First-principles data

We ran scalar-relativistic r2SCAN on an isolated system of one neutral silicon atom and one neutral rhenium atom (projectile: Si, target: Re at rest, energy: lab frame, scattering: classical, potential: repulsive part, state: lowest found) (remark: not checked against measurements) and found that its nuclear contribution to the stopping cross section at 115 eV is 103 eV Å², its nuclear contribution to the stopping cross section at 345 eV is 190 eV Å², its nuclear contribution to the stopping cross section at 1151 eV is 331 eV Å² and its nuclear contribution to the stopping cross section at 3452 eV is 505 eV Å². We ran scalar-relativistic r2SCAN on an isolated system of one neutral palladium atom and one neutral tin atom (projectile: Pd, target: Sn at rest, energy: lab frame, scattering: classical, potential: repulsive part, state: lowest found) (remark: not checked against measurements) and found that its nuclear contribution to the stopping cross section at 190 eV is 502 eV Å², its nuclear contribution to the stopping cross section at 569 eV is 983 eV Å², its nuclear contribution to the stopping cross section at 1896 eV is 1830 eV Å² and its nuclear contribution to the stopping cross section at 5689 eV is 3010 eV Å². We ran scalar-relativistic r2SCAN on an isolated pair of neutral Si and Au atoms (lowest electronic state found, classical scattering by the repulsive part of the potential, Si striking Au at rest, by laboratory energy) (remark: not checked against measurements) and found that its nuclear contribution to the stopping cross section at 114 eV is 99.6 eV Å², its nuclear contribution to the stopping cross section at 343 eV is 189 eV Å², its nuclear contribution to the stopping cross section at 1143 eV is 331 eV Å² and its nuclear contribution to the stopping cross section at 3428 eV is 503 eV Å². We ran scalar-relativistic r2SCAN on an isolated system of one neutral beryllium atom and one neutral iridium atom (projectile: Ir, target: Be at rest, energy: lab frame, scattering: classical, potential: repulsive part, state: lowest found) (remark: not checked against measurements) and found that its nuclear contribution to the stopping cross section at 2233 eV is 447 eV Å², its nuclear contribution to the stopping cross section at 6699 eV is 769 eV Å², its nuclear contribution to the stopping cross section at 22329 eV is 1210 eV Å² and its nuclear contribution to the stopping cross section at 66986 eV is 1620 eV Å². When an isolated system of one neutral krypton atom and one neutral lutetium atom (projectile: Lu, target: Kr at rest, energy: lab frame, scattering: classical, potential: repulsive part, state: lowest found) is calculated with scalar-relativistic r2SCAN (remark: not checked against measurements), the nuclear contribution to the stopping cross section at 309 eV is 690 eV Å², the nuclear contribution to the stopping cross section at 926 eV is 1280 eV Å², the nuclear contribution to the stopping cross section at 3088 eV is 2370 eV Å² and the nuclear contribution to the stopping cross section at 9264 eV is 3960 eV Å². When an isolated pair of neutral Co and Ni atoms (lowest electronic state found, classical scattering by the repulsive part of the potential, Ni striking Co at rest, by laboratory energy) is calculated with scalar-relativistic r2SCAN (remark: not checked against measurements), the nuclear contribution to the stopping cross section at 200 eV is 313 eV Å², the nuclear contribution to the stopping cross section at 599 eV is 589 eV Å², the nuclear contribution to the stopping cross section at 1996 eV is 1060 eV Å² and the nuclear contribution to the stopping cross section at 5988 eV is 1690 eV Å². When an isolated pair of neutral Ar and Pb atoms (lowest electronic state found, classical scattering by the repulsive part of the potential, Pb striking Ar at rest, by laboratory energy) is calculated with scalar-relativistic r2SCAN (remark: not checked against measurements), the nuclear contribution to the stopping cross section at 619 eV is 826 eV Å², the nuclear contribution to the stopping cross section at 1856 eV is 1480 eV Å², the nuclear contribution to the stopping cross section at 6187 eV is 2630 eV Å² and the nuclear contribution to the stopping cross section at 18560 eV is 4030 eV Å². When an isolated system of one neutral oxygen atom and one neutral lanthanum atom (projectile: La, target: O at rest, energy: lab frame, scattering: classical, potential: repulsive part, state: lowest found) is calculated with scalar-relativistic r2SCAN (remark: not checked against measurements), the nuclear contribution to the stopping cross section at 968 eV is 534 eV Å², the nuclear contribution to the stopping cross section at 2905 eV is 1020 eV Å² and the nuclear contribution to the stopping cross section at 9682 eV is 1670 eV Å². When an isolated system of one neutral helium atom and one neutral tantalum atom (projectile: He, target: Ta at rest, energy: lab frame, scattering: classical, potential: repulsive part, state: lowest found) is calculated with scalar-relativistic r2SCAN (remark: not checked against measurements), the nuclear contribution to the stopping cross section at 102 eV is 7.48 eV Å², the nuclear contribution to the stopping cross section at 307 eV is 11.6 eV Å², the nuclear contribution to the stopping cross section at 1022 eV is 16.6 eV Å² and the nuclear contribution to the stopping cross section at 3066 eV is 20.1 eV Å². When an isolated pair of neutral Be and Cl atoms (lowest electronic state found, classical scattering by the repulsive part of the potential, Cl striking Be at rest, by laboratory energy) is calculated with scalar-relativistic r2SCAN (remark: not checked against measurements), the nuclear contribution to the stopping cross section at 493 eV is 289 eV Å², the nuclear contribution to the stopping cross section at 1480 eV is 401 eV Å², the nuclear contribution to the stopping cross section at 4934 eV is 520 eV Å² and the nuclear contribution to the stopping cross section at 14801 eV is 529 eV Å². When an isolated system of one neutral cobalt atom and one neutral gold atom (projectile: Co, target: Au at rest, energy: lab frame, scattering: classical, potential: repulsive part, state: lowest found) is calculated with scalar-relativistic r2SCAN (remark: not checked against measurements), the nuclear contribution to the stopping cross section at 130 eV is 202 eV Å², the nuclear contribution to the stopping cross section at 390 eV is 389 eV Å², the nuclear contribution to the stopping cross section at 1299 eV is 742 eV Å² and the nuclear contribution to the stopping cross section at 3898 eV is 1250 eV Å². When an isolated system of one neutral chromium atom and one neutral strontium atom (projectile: Sr, target: Cr at rest, energy: lab frame, scattering: classical, potential: repulsive part, state: lowest found) is calculated with scalar-relativistic r2SCAN (remark: not checked against measurements), the nuclear contribution to the stopping cross section at 269 eV is 491 eV Å², the nuclear contribution to the stopping cross section at 806 eV is 913 eV Å², the nuclear contribution to the stopping cross section at 2685 eV is 1640 eV Å² and the nuclear contribution to the stopping cross section at 8055 eV is 2450 eV Å². When an isolated system of one neutral germanium atom and one neutral osmium atom (projectile: Os, target: Ge at rest, energy: lab frame, scattering: classical, potential: repulsive part, state: lowest found) is calculated with scalar-relativistic r2SCAN (remark: not checked against measurements), the nuclear contribution to the stopping cross section at 362 eV is 664 eV Å², the nuclear contribution to the stopping cross section at 1086 eV is 1290 eV Å², the nuclear contribution to the stopping cross section at 3619 eV is 2440 eV Å² and the nuclear contribution to the stopping cross section at 10857 eV is 4130 eV Å². When an isolated system of two neutral titanium atoms (lowest electronic state found, classical scattering by the repulsive part of the potential, Ti striking Ti at rest, by laboratory energy) is calculated with scalar-relativistic r2SCAN (remark: not checked against measurements), the nuclear contribution to the stopping cross section at 200 eV is 305 eV Å², the nuclear contribution to the stopping cross section at 600 eV is 550 eV Å², the nuclear contribution to the stopping cross section at 2000 eV is 971 eV Å² and the nuclear contribution to the stopping cross section at 6000 eV is 1380 eV Å². When an isolated system of one neutral sodium atom and one neutral calcium atom (projectile: Na, target: Ca at rest, energy: lab frame, scattering: classical, potential: repulsive part, state: lowest found) is calculated with scalar-relativistic r2SCAN (remark: not checked against measurements), the nuclear contribution to the stopping cross section at 157 eV is 215 eV Å², the nuclear contribution to the stopping cross section at 472 eV is 327 eV Å², the nuclear contribution to the stopping cross section at 1574 eV is 501 eV Å² and the nuclear contribution to the stopping cross section at 4721 eV is 623 eV Å². We ran scalar-relativistic r2SCAN on an isolated system of one neutral gallium atom and one neutral rhodium atom (projectile: Ga, target: Rh at rest, energy: lab frame, scattering: classical, potential: repulsive part, state: lowest found) (remark: not checked against measurements) and found that its nuclear contribution to the stopping cross section at 168 eV is 343 eV Å², its nuclear contribution to the stopping cross section at 503 eV is 654 eV Å², its nuclear contribution to the stopping cross section at 1678 eV is 1190 eV Å² and its nuclear contribution to the stopping cross section at 5033 eV is 1930 eV Å². When an isolated pair of neutral Na and Bi atoms (lowest electronic state found, classical scattering by the repulsive part of the potential, Na striking Bi at rest, by laboratory energy) is calculated with scalar-relativistic r2SCAN (remark: not checked against measurements), the nuclear contribution to the stopping cross section at 111 eV is 79.4 eV Å², the nuclear contribution to the stopping cross section at 333 eV is 145 eV Å², the nuclear contribution to the stopping cross section at 1110 eV is 245 eV Å² and the nuclear contribution to the stopping cross section at 3330 eV is 364 eV Å². When an isolated system of one neutral cobalt atom and one neutral technetium atom (projectile: Co, target: Tc at rest, energy: lab frame, scattering: classical, potential: repulsive part, state: lowest found) is calculated with scalar-relativistic r2SCAN (remark: not checked against measurements), the nuclear contribution to the stopping cross section at 160 eV is 272 eV Å², the nuclear contribution to the stopping cross section at 481 eV is 531 eV Å², the nuclear contribution to the stopping cross section at 1602 eV is 1020 eV Å² and the nuclear contribution to the stopping cross section at 4806 eV is 1650 eV Å². We ran scalar-relativistic r2SCAN on an isolated system of one neutral calcium atom and one neutral nickel atom (projectile: Ca, target: Ni at rest, energy: lab frame, scattering: classical, potential: repulsive part, state: lowest found) (remark: not checked against measurements) and found that its nuclear contribution to the stopping cross section at 168 eV is 243 eV Å², its nuclear contribution to the stopping cross section at 505 eV is 445 eV Å², its nuclear contribution to the stopping cross section at 1683 eV is 809 eV Å² and its nuclear contribution to the stopping cross section at 5049 eV is 1200 eV Å². When an isolated system of one neutral chlorine atom and one neutral yttrium atom (projectile: Y, target: Cl at rest, energy: lab frame, scattering: classical, potential: repulsive part, state: lowest found) is calculated with scalar-relativistic r2SCAN (remark: not checked against measurements), the nuclear contribution to the stopping cross section at 351 eV is 595 eV Å², the nuclear contribution to the stopping cross section at 1052 eV is 1060 eV Å², the nuclear contribution to the stopping cross section at 3508 eV is 1690 eV Å² and the nuclear contribution to the stopping cross section at 10524 eV is 2430 eV Å². When an isolated system of one neutral gallium atom and one neutral lutetium atom (projectile: Ga, target: Lu at rest, energy: lab frame, scattering: classical, potential: repulsive part, state: lowest found) is calculated with scalar-relativistic r2SCAN (remark: not checked against measurements), the nuclear contribution to the stopping cross section at 140 eV is 254 eV Å², the nuclear contribution to the stopping cross section at 420 eV is 483 eV Å², the nuclear contribution to the stopping cross section at 1398 eV is 918 eV Å² and the nuclear contribution to the stopping cross section at 4195 eV is 1550 eV Å². When an isolated system of one neutral zinc atom and one neutral antimony atom (projectile: Sb, target: Zn at rest, energy: lab frame, scattering: classical, potential: repulsive part, state: lowest found) is calculated with scalar-relativistic r2SCAN (remark: not checked against measurements), the nuclear contribution to the stopping cross section at 286 eV is 576 eV Å², the nuclear contribution to the stopping cross section at 859 eV is 1110 eV Å², the nuclear contribution to the stopping cross section at 2862 eV is 2060 eV Å² and the nuclear contribution to the stopping cross section at 8587 eV is 3250 eV Å². When an isolated system of one neutral nickel atom and one neutral gallium atom (projectile: Ga, target: Ni at rest, energy: lab frame, scattering: classical, potential: repulsive part, state: lowest found) is calculated with scalar-relativistic r2SCAN (remark: not checked against measurements), the nuclear contribution to the stopping cross section at 219 eV is 383 eV Å², the nuclear contribution to the stopping cross section at 656 eV is 726 eV Å², the nuclear contribution to the stopping cross section at 2188 eV is 1290 eV Å² and the nuclear contribution to the stopping cross section at 6564 eV is 1960 eV Å². We ran scalar-relativistic r2SCAN on an isolated pair of neutral Co and Xe atoms (lowest electronic state found, classical scattering by the repulsive part of the potential, Xe striking Co at rest, by laboratory energy) (remark: not checked against measurements) and found that its nuclear contribution to the stopping cross section at 323 eV is 606 eV Å², its nuclear contribution to the stopping cross section at 968 eV is 1150 eV Å², its nuclear contribution to the stopping cross section at 3228 eV is 2120 eV Å² and its nuclear contribution to the stopping cross section at 9683 eV is 3360 eV Å². When an isolated pair of neutral Ga and Os atoms (lowest electronic state found, classical scattering by the repulsive part of the potential, Os striking Ga at rest, by laboratory energy) is calculated with scalar-relativistic r2SCAN (remark: not checked against measurements), the nuclear contribution to the stopping cross section at 373 eV is 659 eV Å², the nuclear contribution to the stopping cross section at 1119 eV is 1270 eV Å², the nuclear contribution to the stopping cross section at 3728 eV is 2420 eV Å² and the nuclear contribution to the stopping cross section at 11185 eV is 4110 eV Å². We ran scalar-relativistic r2SCAN on an isolated pair of neutral Br and Os atoms (lowest electronic state found, classical scattering by the repulsive part of the potential, Br striking Os at rest, by laboratory energy) (remark: not checked against measurements) and found that its nuclear contribution to the stopping cross section at 142 eV is 286 eV Å², its nuclear contribution to the stopping cross section at 426 eV is 563 eV Å², its nuclear contribution to the stopping cross section at 1420 eV is 1060 eV Å² and its nuclear contribution to the stopping cross section at 4260 eV is 1770 eV Å². We ran scalar-relativistic r2SCAN on an isolated system of one neutral carbon atom and one neutral tin atom (projectile: C, target: Sn at rest, energy: lab frame, scattering: classical, potential: repulsive part, state: lowest found) (remark: not checked against measurements) and found that its nuclear contribution to the stopping cross section at 110 eV is 49.9 eV Å², its nuclear contribution to the stopping cross section at 330 eV is 86.1 eV Å², its nuclear contribution to the stopping cross section at 1101 eV is 139 eV Å² and its nuclear contribution to the stopping cross section at 3304 eV is 182 eV Å². When an isolated system of one neutral cobalt atom and one neutral germanium atom (projectile: Ge, target: Co at rest, energy: lab frame, scattering: classical, potential: repulsive part, state: lowest found) is calculated with scalar-relativistic r2SCAN (remark: not checked against measurements), the nuclear contribution to the stopping cross section at 223 eV is 392 eV Å², the nuclear contribution to the stopping cross section at 670 eV is 745 eV Å², the nuclear contribution to the stopping cross section at 2232 eV is 1320 eV Å² and the nuclear contribution to the stopping cross section at 6697 eV is 2000 eV Å². When an isolated system of one neutral oxygen atom and one neutral manganese atom (projectile: Mn, target: O at rest, energy: lab frame, scattering: classical, potential: repulsive part, state: lowest found) is calculated with scalar-relativistic r2SCAN (remark: not checked against measurements), the nuclear contribution to the stopping cross section at 443 eV is 301 eV Å², the nuclear contribution to the stopping cross section at 1330 eV is 537 eV Å², the nuclear contribution to the stopping cross section at 4434 eV is 902 eV Å² and the nuclear contribution to the stopping cross section at 13302 eV is 1150 eV Å². When an isolated pair of neutral Na and S atoms (lowest electronic state found, classical scattering by the repulsive part of the potential, Na striking S at rest, by laboratory energy) is calculated with scalar-relativistic r2SCAN (remark: not checked against measurements), the nuclear contribution to the stopping cross section at 172 eV is 205 eV Å², the nuclear contribution to the stopping cross section at 515 eV is 340 eV Å², the nuclear contribution to the stopping cross section at 1717 eV is 519 eV Å² and the nuclear contribution to the stopping cross section at 5151 eV is 615 eV Å². When an isolated system of one neutral neon atom and one neutral iron atom (projectile: Fe, target: Ne at rest, energy: lab frame, scattering: classical, potential: repulsive part, state: lowest found) is calculated with scalar-relativistic r2SCAN (remark: not checked against measurements), the nuclear contribution to the stopping cross section at 377 eV is 372 eV Å², the nuclear contribution to the stopping cross section at 1130 eV is 611 eV Å², the nuclear contribution to the stopping cross section at 3767 eV is 970 eV Å² and the nuclear contribution to the stopping cross section at 11302 eV is 1330 eV Å². We ran scalar-relativistic r2SCAN on an isolated system of one neutral carbon atom and one neutral rhenium atom (projectile: Re, target: C at rest, energy: lab frame, scattering: classical, potential: repulsive part, state: lowest found) (remark: not checked against measurements) and found that its nuclear contribution to the stopping cross section at 1650 eV is 484 eV Å², its nuclear contribution to the stopping cross section at 4951 eV is 892 eV Å², its nuclear contribution to the stopping cross section at 16503 eV is 1490 eV Å² and its nuclear contribution to the stopping cross section at 49509 eV is 2100 eV Å².